Simulation summary

At the DFT-LDA level, Ta2CN in P3m1 shows a density of states within about 0.2 eV of the Fermi level of 0.617 states/eV per atom and a mean Fermi velocity of 3.608 10⁵ m/s.
At the TASK level, the (100) surface of MgZn2S2Te in Imm2 (4.0 Å film) shows an ionization energy of 5.56 eV.
According to HSE06 hybrid DFT, titanium incorporated on the tungsten sublattice (Ti_{W}) in Co2WSi2 in I4/mmm (1 in every 5 substituted) has a substitution energy of -2.85 eV.
At the vdW-DF level, copper incorporated on the silver sublattice (Cu_{Ag}) in YAgIn5 in P4/mmm (1 in every 4 substituted) (remark: doubtful: it includes the strain energy of another functional's geometry) shows a substitution energy of 0.09 eV.
At the r2SCAN+rVV10 level, the (10-10) Zr3CoNi2Al3 surface in P-62m (slab thickness = 5.9 Å) shows a density of states within about 0.2 eV of the Fermi level of 0.841 states/eV per atom.
At the HSE06 hybrid DFT level, a neutral vacant iridium site (Va_{Ir}) in ordered Zr0.5Ti0.5FeIrAl in P-4m2 (relative to the pure elements, supercell of 32 atoms) (remark: doubtful: it includes the strain energy of another functional's geometry) shows a formation energy of 5.36 eV.
At the rVV10 level, a 2D form of Mo3S5Te in Cm (1-layer) shows a formation energy of -0.74 eV/atom.
At the DFT-LDA level, nickel incorporated on the aluminum sublattice (Ni_{Al}) in gamma-titanium aluminide (1 in every 16 substituted) shows a density of states within about 0.4 eV of the Fermi level of 0.945 states/eV per atom.
At the r2SCAN meta-GGA level, a neutral Y vacancy (site 2 of 3) in Y5TeSe5 in P-1 (33-atom cell, from the pure elements) shows a formation energy of 1.48 eV.
According to r2SCAN+SOC, a neutral vacant cadmium site (Va_{Cd}) (site 2 of 3) in Cd6S5Se in C2 (relative to the pure elements, supercell of 36 atoms) (remark: doubtful: it includes the strain energy of another functional's geometry) has a formation energy of 4.53 eV.
According to AM05, VRuTe3 in R-3 (remark: doubtful: it includes the strain energy of another functional's geometry) has an energy of mixing from Ru2Te3 and V2Te3 in the R-3 structure of -16.22 meV/atom.
According to PBEsol+SOC, a 2D form of MnS6F2 in C2/m (1-layer) (remark: not the ground state) has an ionization energy of 4.84 eV.
At the r2SCAN+rVV10 level, Ge8Si5C3 in Cm shows a density of states within about 0.4 eV of the Fermi level of 0.103 states/eV per atom.
According to BLYP, the (11-20) surface of MgCN2 in R-3m (6.5 Å film) has an electron affinity of 1.73 eV.
At the vdW-DF-cx level, HfTiWGe6 in P2 shows a density of states within about 0.4 eV of the Fermi level of 0.323 states/eV per atom.
At the HSE06 hybrid DFT level, the (100) tetragonal barium yttrium tantalate surface (slab thickness = 11.8 Å) shows a mean distance to the nearest neighbour of 2.115 Å, a distance between the film's outermost nuclei of 10.99 Å and a shortest distance between two atoms of 1.845 Å.
According to SevenNet-l3i5 (machine-learned potential), a neutral H interstitial in W3VS5Se3 in P3m1 (36-atom cell, from the pure elements) (remark: doubtful: it includes the strain energy of another functional's geometry) has a formation energy of 1.73 eV.
At the MACE-MPA-0 (machine-learned potential) level, Bi substituting for Sn (site 1 of 3) in Ba2Ir3AgSn4 in C222 (1 in 12) shows a substitution energy of 0.53 eV.
At the GGA-PBEsol level, a neutral hafnium-on-iron antisite defect (Hf_{Fe}) in HfFeRhIn in F-43m (relative to the pure elements, supercell of 32 atoms) shows a formation energy of 1.69 eV.
According to PET-MAD-S 1.6 (machine-learned potential), mercury incorporated on the gold sublattice (Hg_{Au}) (5-fold site) in Sr2Au3Zn4Al in C222 (1 in every 9 substituted) (remark: doubtful: the cells may differ in a second way, such as a distortion that only some of them made, so their differences needn't come from the stated change) has a substitution energy of 0.71 eV.
At the AM05 level, a neutral vacant arsenic site (Va_{As}) (4-fold site) in ordered SrPd2P0.5As1.5 in P-4m2 (relative to the pure elements, supercell of 40 atoms) (remark: doubtful: it includes the strain energy of another functional's geometry) shows a formation energy of 1.20 eV.
According to r2SCAN-L, tellurium incorporated on the tungsten sublattice (Te_{W}) in WAlO4 in Cmmm (1 in every 4 substituted) has a density of states within about 0.4 eV of the Fermi level of 0.202 states/eV per atom.
At the PET-OMAD-S (machine-learned potential) level, SrCu3Ge2 in C2/m shows a bulk modulus of 74 GPa.
According to HSE06 hybrid DFT, the (11-20) LiLuTe2 surface in R-3m (slab thickness = 18.9 Å) has an ionization energy of 5.27 eV.